Calculated properties

When a defect pair of hafnium replacing silicon and a silicon-on-nitrogen antisite defect (HfSi–SiN) in beta-silicon nitride (charge 0, spin 1/2, on the N site with 3 Si at a mean 1.74 Å, about C1 symmetry, nucleus: Hf with 4 N at 2.02 to 2.83 Å, part of the defect, 2.68 Å from the atom with the most spin) is calculated with PBEsol on HSE06 geometries (remark: the isotropic part lacks core polarization), the A_iso(¹⁷⁷Hf) is 0.07 MHz and the dipolar ¹⁷⁷Hf hyperfine coupling constant T (A∥ = a_iso + 2T) is 12.2 MHz. We ran LAK on r²SCAN geometries on an O atom (bonded to 1 Ga and 3 Zn; 3.68 Å from the defect) at an O vacancy (charge 0; the missing O was bonded to 3 Zn; nearest metals Zn at 1.6 Å, Zn at 1.7 Å, Zn at 2.1 Å, Zn at 3.0 Å and Zn at 3.0 Å) in amorphous mixed oxide of indium, gallium and zinc in the atomic proportions 1:1:4 (remark: such values missed their lab check; a learned potential made the glass) and found that its C_Q (e²qQ/h) of ¹⁷O is -2.76 MHz. We ran G0W0@ωB97X-D3(BJ)//ωB97X-D3(BJ) on gaseous GeMe3(SMe) (name: (methanethiolato)trimethylgermane) (remark: not checked against measurements) and found that its binding energy of occupied level 10, counted from the highest, with levels of like energy grouped is 22.1 eV, its binding energy of occupied level 11, counted from the highest, with levels of like energy grouped is 23.0 eV and its binding energy of occupied level 12, counted from the highest, with levels of like energy grouped is 24.0 eV. When the first intermediate on the O–O-bond-retaining H2O2 route for aqueous cleavage of the Sc–O bond of ScCl2(H2O)–OSc(OH)2(H2O) (cluster model of Sc2O3) (3 further explicit waters, etchant at 1 mol/L, a path on which the metal first binds the new group; at this point: with the bond whole and a new group other than water on the metal) is calculated with ωB97M-V/SMD//B3LYP-D4, the Sc-O Wiberg bond order (bond to the leaving group) is 0.52, the IAO partial charge of the central Sc is 1.15 e and the leaving O atom charge (IAO) is -0.81 e. When a defect pair of substitutional carbon and sodium in an interstitial position (C(Si)–Na(i)) in diamond cubic silicon (net magnetization 0 μB (q = +1), 1 μB (q = 0)) is calculated with DD-r²SCAN + one-dimensional multiphonon theory with HSE06 coupling (remark: a lower electronic state was found; one charge is never the lowest (negative U); the pair isn't bound at some charges; one vibration describes it poorly; from an extrapolated curve; other routes probably dominate; such values missed their lab check badly, and real capture can be far faster), the direct non-radiative multiphonon capture cross-section for electrons at 300 K, defect initially in charge state +1 is 7.7e-17 cm². We ran TASK on r²SCAN geometries on heavily thallium-doped 3C-SiC (F-43m) with 1.56% carbon-site substitution (7.6×10²⁰ cm⁻³) (periodically repeated neutral dopants, lattice constants fixed at the undoped r2SCAN values, no SOC) (remark: not checked against measurements) and found that its theoretical centroid of the minority-spin Tl p-derived in-gap level, measured from the valence band maximum is 1.85 eV, its theoretical lower edge of the minority-spin Tl p in-gap level relative to the valence band maximum is 1.48 eV, its theoretical minority-spin Tl p gap-level top, E − E_VBM is 2.18 eV, its occupation of the minority-spin Tl p level in the band gap is 66 % and its Tl-projected weight of the minority-spin Tl p level within the bandgap is 32 %. When Br migration by the interstitial mechanism in NiSi (space group Pnma) (at rest Br takes a site of Si and pushes that atom out) is calculated with r²SCAN+rVV10 on rescaled r²SCAN geometries (remark: not checked against measurements; the small cell strains the interstitial, raising its energy; the small cell strains the saddle, raising its energy; reaching this path from the most stable site may cost more), the activation energy for migration along [010] neglecting zero-point energy is 1.99 eV and the activation energy for migration parallel to [010] including r2SCAN zero-point energy is 1.99 eV. When 2H-WSe2:S (P63/mmc, 6.25% Se-site substitution, [S] = 2.0×10²¹ cm⁻³) (ordered uncharged dopants in a bulk layered crystal, r2SCAN+rVV10-optimized lattice of the undoped material, spin-orbit effects ignored) is calculated with r²SCAN on r²SCAN+rVV10 geometries (remark: not checked against measurements), the relative conduction band velocity at EF assuming one electron per dopant (doped over undoped, with the dopant-array band-folding correction) is 0.98, the fraction of spectral weight remaining in the unfolded conduction band at the one-electron-per-dopant filling level is 95 %, the fraction of conduction-band weight on sulfur at the level one electron per dopant would fill to is 1.7 % and the projection of the pristine host conduction band onto the atom the dopant replaces, at the Fermi energy assuming one electron per dopant is 2.3 %. We ran HISS on a normal Hf-O bond at the orthorhombic Hf0.5Zr0.5O2(100)/amorphous SiO2 interface (0.2 Å into the orthorhombic Hf0.5Zr0.5O2 from interface 1, total charge 0, reaction: among the atoms of Hf-O + HF, a step that breaks Zr-O, Hf-O, Hf-O, Hf-O, Si-O and F-H and forms Zr-O, Hf-O, Hf-O, Si-F and O-H) (remark: one path at one site in one model; a more direct path may be much lower; an end point may not be fully relaxed; the path dips below its end; not checked against measurements) and found that its reverse barrier is 1.55 eV. We ran ωB97M-V/C-PCM//B3LYP-D4 on the reaction of HF with Sn(OH)3–OSn(OH)3 (model compound for SnO2) that cleaves the Sn–O linkage in aqueous solution (1 further explicit water, etchant at 1 mol/L, an alternative to the lowest path found, a path on which the metal first binds the new group) (remark: this method missed its lab check; the metal has fewer neighbors than in many solids, so may react far more easily than its film; the metal may hold too few waters; ωB97M-V's barriers on metals are below measured ones; forms with a further bridge, which can be much lower, were left out) and found that its activation free energy at 25 °C (largest rise from the reactants or any earlier minimum) is 64.7 kJ/mol. When Zn2SnO4 (P4122) doped with 3.1×10^21 cm^-3 W on Zn sites (12.5% substitution) (charge-neutral periodic doping, site bonded to 6 oxygen atoms, cell fixed to the undoped r2SCAN lattice, dopant site symmetry 2, no spin-orbit interaction) is calculated with LAK on r²SCAN geometries (remark: not checked against measurements; the Fermi level is uncertain), the EF − EC is 1.774 eV. When the reaction Co(CO)4* → Co(CO)3* + CO* on Si-terminated CoSi2(111) precovered with 2.7 N(CH3)2 per nm² (in-plane cell area 1.12 nm²) is calculated with harmonic transition-state theory on rev-vdW-DF2 (remark: this method missed its lab check on clean surfaces' barriers; may be too fast, as any rise to the separated fragments isn't counted), the log10(kf/s⁻¹) at 200 °C is 8.8, the log10(kf/s⁻¹) at 300 °C is 9.4, the log10(kf/s⁻¹) at 400 °C is 9.9 and the log10 γ (reaction probability per gas-phase collision with the surface, no blocking by the layer, 300 °C) is 0.0. We ran r²SCAN on r²SCAN+rVV10 geometries on reacted Si2Cl6 (split into Cl5Si2 (on P) and Cl (on In)) on clean (110) surface of InP (adsorbed at an areal density of 0.68/nm²) (remark: other products may be lower) and found that its vacuum-level shift upon adsorption (vs. the adsorbate-free surface) is 0.15 eV. We ran rev-vdW-DF2 on the band of the rock of CH3 bonded to N (mixed with the rock of CH3 bonded to C; the higher in wavenumber of 2 such; 3 modes per cell) at the reacting site after the step Si-H* + Hf(NEtMe)4 → Si-Hf(NEtMe)3* + HNEtMe on hydrogen-terminated Si0.5Ge0.5(100) (2×1 reconstruction, one hydrogen atom at each end of every dimer) (in-plane cell area of 1.2 nm²) (remark: not checked against measurements; one random arrangement of the alloy; the product may have lower forms) and found that its out-of-plane IR intensity per cell is 12 km/mol. We ran r²SCAN+rVV10 on an O vacancy near the interface of amorphous Al2O3 on SnO(001) (2.7 Å into the amorphous Al2O3 from interface 1, total charge +1, reaction: H in the O vacancy → the vacancy + H on a nearby anion) (remark: one path at one site in one model; not checked against measurements) and found that its forward activation energy is 2.27 eV. When polar orthorhombic (Pca21) Hf0.5Zr0.5O2 with Mg on 6.25% of the cation sites and compensating vacancies on 3.12% of the O sites ((001) film at 0% biaxial strain, one quasi-random Hf15Zr15Mg2O62 cell, uniform polarization reversal with oxygen crossing the cation planes, through Pbcm) is calculated with r²SCAN+rVV10, the mean anion displacement between the two polarization states, relative to the cations is 0.749 Å and the path-averaged effective charge of an anion is -2.00 e. When Se on O's site in α-Al2O3 (space group R-3c) (charge +1, spin 1/2, about C2 symmetry, nucleus: Se with 4 Al at 2.18 to 2.33 Å, part of the defect and with the most spin) is calculated with DD-PBE0 on HSE06 geometries (remark: this charge is never the stable one), the Voronoi atomic spin population ρ is 0.625 electrons. When a Zn atom (bonded to 4 O; 3.61 Å from the defect) at interstitial H (charge -1; as a hydroxyl; nearest metals Zn at 2.3 Å, Zn at 2.4 Å, Zn at 2.4 Å, In at 2.7 Å and Zn at 2.8 Å) in amorphous In-Zn-O with In:Zn = 1:3 is calculated with r2SCAN meta-GGA (remark: such values missed their lab check; a learned potential made the glass; it may ionize in a larger cell; metals trap two of the electrons, and in HSE06 such forms are almost never as stable as charge +1; includes a lasting rearrangement of the glass), the C_Q(⁶⁷Zn) is -16.5 MHz and the η (EFG) is 0.72. When polar orthorhombic (Pca21) Hf0.25Zr0.75O2 with Sc on 6.25% of the cation sites and compensating vacancies on 1.56% of the O sites (all stresses relaxed to zero, one SQS model Zr23Hf7Sc2O63, homogeneous (not domain-wall) switching with polar and spacer layers swapped) is calculated with r²SCAN+rVV10 (remark: not checked against measurements), the polarisation switching barrier is 41.4 meV per formula unit, the E_reversed − E_initial (dopants fixed in place) is 12.7 meV per formula unit and the half of the polarisation reversal 2P_s along the c-axis is 49.5 μC/cm2. When the gas-phase dissociation Ti(OtBu)4⁺ → Ti(OtBu)3 + OtBu⁺ (rearranged) is calculated with ωB97M-V//ωB97X-D3(BJ) (remark: not checked against measurements), the D(0 K) is 1.58 eV. We ran ωB97M-V/SMD//B3LYP-D4 on the first transition state in the aqueous cleavage of the Ge-Ge bond of GeH2(GeH3)-GeH3 (a cluster model of germanium) by water (4 further explicit waters, in pure water, direct path with no adduct; at this point: Ge-O forms, Ge-Ge breaks and 2 H transfers) and found that its Ge–Ge(leaving group) Wiberg bond index is 0.35, its IAO partial charge of the central Ge is 0.55 e, its leaving Ge atom charge (IAO) is -0.28 e and its Wiberg bond index of the forming Ge–O bond is 0.52. We ran rev-vdW-DF2 on the reaction Cu(Me-amd)* → Cu* + Me-amd* on Al-terminated θ-CuAl2(001) precovered with 2.7 CH3CH(CH2)CH3 per nm² (1.46 nm² cell, Me-amd: N,N'-dimethylacetamidinate) (remark: this method missed its lab check on clean surfaces' barriers; the saddle has no imaginary mode on a rigid slab; the surface itself rearranges; the search may have missed a lower arrangement of the layer; the clean surface was searched harder than the layer) and found that its TS energy shift, covered minus clean surface, gas-referenced is -0.18 eV. We ran B3LYP-D4/C-PCM on the third TS in breaking the Si-Si bond of the silicon model cluster SiH(SiH3)2-SiH3 with OH⁻ ions in water (6 further explicit waters, etchant at 1 mol/L, associative path; at this point: H transfer) and found that its silicon–silicon separation along the bond to the leaving group is 4.094 Å and its magnitude of the imaginary wavenumber is 899 cm^-1. When the reaction Se-Se + CH3OH → Se-OCH3 + H-Se of one molecule with one Se-Se bond in amorphous GeSe2 network (one bond chosen as typical (2.35 Å), attacked Se coordinated by 1 Se and 1 Ge, leaving Se by 1 Se and 1 Ge, angle to the bond 100°) is calculated with r²SCAN on r²SCAN+rVV10 geometries (remark: not checked against measurements; a learned potential made the glass), the pre-reaction complex (PRC) formation energy from the free gas molecule and the empty glass host is -0.11 eV.